Formula; System; Method; Remark; Total Bader charge of the atoms that came from the gas (with the products adsorbed) [e]
clean GaSb(110); etch step Br2(g) → 2 Br (each on 1 Ga) (Br2 breaking its Br-Br bond), A_cell = 1.58 nm²; r2SCAN+rVV10; charges from the smooth valence density; -1.08